DFT results

With r2SCAN, we obtain for O vacancy in the vicinity of the a-SiO2/a-La2O3 interface (site with 1 La and 2 Si neighbors in amorphous SiO2, 1.5 Å away from interface 2, electron chemical potential at the a-La2O3 VBM, with respect to O2 molecules) (remark: one site in one model; includes a wider rearrangement of the stack; not converged with the cell's size; not checked against measurements) a formation energy (q = +2) of 1.78 eV, a formation energy (q = +1) of 3.36 eV and a formation energy (q = 0) of 5.35 eV.
Calculations on antisite O on the N sublattice neighboring B substituting for Si in sinoite (N2OSi2) (charge-state-specific ground-state geometry) with DD-r2SCAN (remark: the supercell may bias an open shell's anisotropy; not checked against measurements) yield a minimum eigenvalue of the elastic dipole tensor P(q = +1), electron chemical potential at the VBM (positive for a defect that expands the host) of -14.5 eV, an intermediate principal component of the defect elastic dipole in charge state +1, Fermi energy at the valence-band maximum, positive for a defect that expands the host of -8.9 eV and a largest eigenvalue of the defect force-dipole tensor at charge +1, with the Fermi level at the valence band edge (positive when the defect expands the lattice) of 0.4 eV.
Calculations on Mn at an interstitial site in N3Ta4 (I4/mmm, #139) (defect rock salt, vacancies ordered) with r2SCAN (remark: not checked against measurements; the ideal crystal is unstable in this method) yield a Mn defect formation energy (reference: elemental bulk Mn) of 5.19 eV.
With r2SCAN+rVV10, we obtain for the reaction O-Fe(acac)2* + H2O → O-Fe(OH)(acac)* + Hacac (co-reactant's ligand exchange; following O-H* + Fe(acac)3 → O-Fe(acac)2* + Hacac; the grafted Fe is bonded to one O of the surface) on α-cristobalite SiO2(101) with 4.9 single Si-OH groups per nm² (slab model with a 1.63 nm² lateral cell) a net Bader charge of the reacting Fe atom at the saddle point of 1.92 e.